Simulation summary

We ran HSE06 on r2SCAN geometries on a Ga atom (bonded to 4 O; 1.89 Å from the defect) at an O vacancy (charge +2; the missing O was bonded to 3 Ga; nearest metals Ga at 1.9 Å, Ga at 1.9 Å, Ga at 2.1 Å, Ga at 3.2 Å and Zn at 3.5 Å) in amorphous ternary oxide containing gallium and zinc in a mole ratio of 2 to 1 (remark: such values missed their lab check; a learned potential made the glass; includes a lasting rearrangement of the glass) and found that its C_Q(⁷¹Ga) is 12.8 MHz.

We ran r2SCAN with HSE06 band edges on Br on F's site in orthorhombic YF3 (Pnma) (on the 4c site with 3 Y + 8 F neighbours at a mean 2.63 Å, in the growth that favours it most, with chemical potentials relative to the elements of -2.82 eV for Br and -5.93 eV for F) (remark: not checked against measurements) and found that its E_f(q = +2, E_F = E_VBM) is -2.63 eV, its E_f(q = +1, E_F = E_VBM) is -0.47 eV, its E_f(q = 0, E_F = E_VBM) is 2.21 eV, its E_f(q = -1, E_F = E_VBM) is 11.67 eV, its E_f(q = -2, E_F = E_VBM) is 21.10 eV and its E_f(q = -3, E_F = E_VBM) is 30.49 eV.

When aqueous acid attack by H3O⁺ on cluster-modeled SiGe (Si(GeH3)3-OH) with hydrolytic Si-O bond rupture (3 additional explicit water molecules, 1 M etchant, associative mechanism) is calculated with PBE0-D3(BJ)/SMD//B3LYP-D4 (remark: this method missed its lab check; probably too high, as the hydronium must stay beside the bond), the Gibbs free energy of activation ΔG‡ at 25 °C for the greatest climb from the reactants or any previously reached minimum is 67.4 kJ/mol and the log10 of the reaction rate per bond in 1/s from the Eyring equation at 25 °C with 1 M etchant is 1.0.

When interstitial O near the interface of SiO2 on the polar faces of Al0.25Ga0.75N (5.1 Å into the Al0.25Ga0.75N from interface 2, the N face, (000-1), of Al0.25Ga0.75N against SiO2, bonded to 2 Al + 2 Ga at charge +2, bonded to 3 Al at charge -2) is calculated with DFT-HSE06 (remark: one site in one model; a metastable level; not converged with the cell's size; this method missed its lab check; includes rebonding), the vertical charge transition level above the Al0.25Ga0.75N VBM (charge -1 → -2) is 4.21 eV, the reorganisation energy released in charge state -2 after vertical charge transition from -1 is 2.10 eV, the vertical charge transition level above the Al0.25Ga0.75N VBM (charge -2 → -1) is 0.89 eV, the reorganisation energy released in charge state -1 after vertical charge transition from -2 is 1.23 eV and the mass-weighted displacement ΔQ between charge states -1 and -2 is 7.8 amu^½ Å.

When a Ga atom (bonded to 4 O; 3.42 Å from the defect) at interstitial H (charge +1; as a hydroxyl; nearest metals In at 2.5 Å, In at 2.5 Å, In at 2.7 Å, Zn at 3.0 Å and In at 3.3 Å) in amorphous In-Ga-Zn-O (In:Ga:Zn = 2:1:2) is calculated with LAK on r2SCAN geometries (remark: such values missed their lab check; a learned potential made the glass), the C_Q(⁷¹Ga) is 7.9 MHz.

When an O atom (bonded to 3 In; 2.78 Å from the defect) at interstitial H (charge -1; as a hydroxyl; nearest metals In at 2.6 Å, In at 2.7 Å, In at 2.7 Å, In at 2.9 Å and In at 2.9 Å) in amorphous In2O3 is calculated with DFT-r2SCAN (remark: not checked against measurements; a learned potential made the glass; metals trap two of the electrons, and in HSE06 such forms are almost never as stable as charge +1; includes a lasting rearrangement of the glass; without the cell's charged background, about 0.2 eV higher per unit of positive charge; with the core hole its sign may differ), the initial-state contribution to the O 1s binding energy shift from the average over O atoms in the defect-free film is -0.46 eV and the initial-state O 1s core-level binding energy shift relative to the same atom in the defect-free structure is -0.11 eV.

When a C vacancy near the interface of nitrided SiO2 on the polar faces of 4H-SiC (0.8 Å into the 4H-SiC from interface 2, the C face, (000-1), of 4H-SiC against nitrided SiO2, at a site bonded to 1 O + 3 Si) is calculated with DFT-HSE06 (remark: one site in one model), the net spin moment of the cell at charge -2 is 0.00 μ_B and the minimum cross-vacancy O-Si distance, q = -2 is 1.71 Å.

We ran rev-vdW-DF2 on gaseous NaC8F6H6NO, the monomer of Na4(C8H6F6NO)4 (C8H6F6NO has SMILES C=CCN=C(C=C([O-])C(F)(F)F)C(F)(F)F) (from the crystal with space group P21/c, 4 formula units per primitive cell, an ordered model of a disordered crystal) and found that its molecular dipole moment is 8.54 D.

When adsorbed CH3CH2CH2CH3 on Co/Si-terminated CoSi2(110) is calculated with r2SCAN+rVV10//rev-vdW-DF2 (remark: the same calculation in rev-vdW-DF2 missed its lab check on binding energies), the harmonic Gibbs free energy of adsorption at 10 Pa and 200 °C is 0.62 eV, the harmonic Gibbs free energy of adsorption at 10 Pa and 300 °C is 0.85 eV and the harmonic Gibbs free energy of adsorption at 10 Pa and 400 °C is 1.07 eV.

When H diffusion along the Σ = 5 symmetrical [001] tilt boundary on the (310) plane in body-centred cubic Mo is calculated with DFT-r2SCAN (remark: this method missed its lab check), the segregation energy referenced to the solute's lowest-energy site in bulk Mo (negative values favor segregation) is -0.77 eV.

When the complex formed by an oxygen-on-phosphorus substitution and hydrogen at an interstitial site in cubic GaP (charge +2, Cs symmetry, local vibrational mode: the 4th highest of 4, in a phonon gap) is calculated with DFT-r2SCAN (remark: its lab check passed, but had no case like this), the harmonic vibrational wavenumber is 295 cm⁻¹ and the ¹⁸O-labelled mode wavenumber in the harmonic approximation (label replacing the ¹⁶O of the defect) is 284 cm⁻¹.

When an O-vacancy defect near the GeO2/Ge(001) interface, structure 2 (1.5 Å into the Ge from interface 1, total charge 0, reaction: Ge-Ge + H2 → Ge-H + H-Ge) is calculated with DFT-r2SCAN (remark: one path at one site in one model; the products have a lower arrangement; not checked against measurements), the E_a,rev is 1.28 eV and the energy of reaction (final minus initial state) is 1.19 eV.

When gaseous P(vinyl) (name: vinylphosphorus) is calculated with binary-encounter-Bethe (BEB) theory on G0W0 levels//ωB97X-D3(BJ) (remark: not checked against measurements), the Maxwellian EII rate coefficient at kT_e = 2 eV is 3.5e-16 m³/s, the Maxwellian EII rate coefficient at kT_e = 3 eV is 2.6e-15 m³/s, the Maxwellian EII rate coefficient at kT_e = 5 eV is 1.5e-14 m³/s and the Maxwellian EII rate coefficient at kT_e = 10 eV is 7.2e-14 m³/s.

We ran r2SCAN on HSE06 geometries on the complex formed by a sulfur-on-oxygen substitution and a tin-on-silicon substitution in alpha-quartz SiO2 (spin-1/2 center with charge -1 and roughly C1 symmetry) and found that its total net spin on oxygen atoms is 0.31 electrons, its total net spin on sulfur atoms is 0.28 electrons, its total net spin on silicon atoms is 0.01 electrons and its total net spin on tin atoms is 0.39 electrons.

We ran harmonic transition-state theory on r2SCAN+rVV10//rev-vdW-DF2 on the reaction Al(C2H5)(Cp)* → Al(Cp)* + C2H5* on Al/Co-terminated CoAl(110) (remark: the same calculation in rev-vdW-DF2 missed its lab check on barriers; an adsorbate's ring lies on the surface, and has nearly left its metal; the slab's lower magnetic state isn't used) and found that its log10(k_f/s⁻¹) at 200 °C is 0.6, its log10(k_f/s⁻¹) at 300 °C is 2.5 and its log10(k_f/s⁻¹) at 400 °C is 3.9.

When the etch reaction GaF3(s) + pyridine(g) → GaF3(py)(g) (py = pyridine) of bulk solid GaF3 (R-3c) is calculated with HSE06-D3(BJ)//r2SCAN+rVV10 (remark: only r2SCAN+rVV10 has a lab check's verdict), the overall energy of reaction per atom etched is 0.76 eV.

When N on O's site next to interstitial Cu in monoclinic HfO2 (P21/c) (charge +1, spin 1/2, on the O site with 3 Hf at a mean 2.08 Å, about C1 symmetry) is calculated with DD-PBE0 on HSE06 geometries, the total net spin on copper atoms is 0.56 electrons, the total net spin on hafnium atoms is 0.00 electrons, the total net spin on nitrogen atoms is 0.14 electrons and the total net spin on oxygen atoms is 0.29 electrons.

We ran HSE06 ΔSCF on r2SCAN+rVV10 geometries on a C atom (in C6H18N3Ta; bonded to 3 H and N; one of 6 alike) of the adsorbed product of the step O-H* + O-Ta(NMe2)4* → (O)2Ta(NMe2)3* + HNMe2 (earlier: Ta(NMe2)5 binds at O-H and loses NMe2 as HNMe2) on amorphous InGaZnO4 with a surface OH density of 6.9 nm⁻² (θ = 0.86 nm⁻²) (remark: its lab check passed, but had no case like this; one small patch, and a learned potential made the glass; the surface is metastable, as it has a lower form; the product may have lower forms) and found that its E_B(C 1s) (adsorbate-free surface E_vac = 0, calibrated to one experimental line) is 291.12 eV.

We ran rev-vdW-DF2 on CHCN* → CHC* + N* on θ-CuAl2(101) (Al/Cu-terminated) (remark: not checked against measurements; the surface itself rearranges) and found that its reaction energy at infinite separation of the adsorbed species is -0.03 eV.

When an O atom (neighbours Ga at 1.83 Å (which has 4 O), Zn at 1.92 Å (4 O), Zn at 2.03 Å (4 O), Zn at 2.14 Å (3 O); 2.46 Å from the defect) at an O vacancy (charge 0; the missing O was bonded to 1 Ga and 2 Zn; nearest metals Zn at 1.6 Å, Zn at 1.6 Å, Ga at 2.4 Å, Zn at 2.7 Å and Zn at 2.8 Å) in amorphous ternary oxide containing gallium and zinc in a mole ratio of 1 to 5 is calculated with DFT-r2SCAN (remark: such values missed their lab check; a learned potential made the glass), the C_Q(¹⁷O) is -3.02 MHz and the quadrupole asymmetry parameter η is 0.24.

We ran transition-state theory on RPBE with r2SCAN+rVV10's prefactor on a single Hf adatom at an A step (with a square microfacet) of Cu(111) (remark: the same calculation in r2SCAN+rVV10 missed its lab check on barriers; the adatom is metastable, as it's lower once it enters or rearranges the surface; only a scale, as the barrier is under 3 kT) and found that its k_terrace per path for hopping (T = 25 °C) is 1.4e+11 s⁻¹, its k_terrace per path for hopping (T = 100 °C) is 2.3e+11 s⁻¹, its k_terrace per path for hopping (T = 250 °C) is 3.8e+11 s⁻¹ and its k_terrace per path for hopping (T = 400 °C) is 5.1e+11 s⁻¹.

When a near-interface H_i at the GaN(1-100)/SiO2 interface (host a-SiO2, depth from interface 1: 0.1 Å, bonded neighbors: 1 O at q = +1, 1 Si at q = -1) is calculated with DFT-HSE06 (remark: one site in one model; the H stays a proton, with its electrons on the stack's own atoms; this method missed its lab check), the isotropic HFCC (29Si) of the atom with the largest spin population, charge state 0 is -882.5 MHz.

When the reaction Ti(CH3)2Cp2* → Ti(CH2)(CH3)Cp2* + H* on Si-terminated C54-TiSi2(111) precovered with 17.6 Ti per nm² (surface cell area 1.82 nm²) is calculated with rev-vdW-DF2 (remark: this method missed its lab check on clean surfaces' barriers; the program warned about an electronic state; it binds differently on the clean surface), the ΔE_a,app (covered − clean), with gas-phase reference states is -2.39 eV.

We ran PBEsol ΔSCF on r2SCAN geometries on an O atom (bonded to 2 Mo at 1.97 to 2.08 Å and 1 La at 2.21 Å; bonded to the added La; 1.3 Å outside the electrode's outer plane) at La on Mo's site (1.6 Å into the amorphous SiO2 from the electrode's outer plane) in a stack of metal-insulator-metal stack (amorphous SiO2, Mo(110) electrodes, O excess of 1.8 atoms/nm²) (remark: atoms' shifts narrowly missed their lab check; one small model of the interface; the stack has a lower, rebuilt form; includes a wider rearrangement of the stack; atoms move off their sites; the shift's zero is unsure by a few tenths of an eV) and found that its O 1s XPS chemical shift from the mean binding energy 3–5.5 Å from the metal electrode in defect-free amorphous SiO2 is -2.09 eV, its O 1s core-level shift in the initial-state approximation, referenced to the average over sites 3–5.5 Å from the metal in defect-free a-SiO2 is 0.06 eV and its core-hole screening contribution to the O 1s binding energy shift, referenced to the average over sites 3–5.5 Å from the metal in defect-free a-SiO2 is -2.15 eV.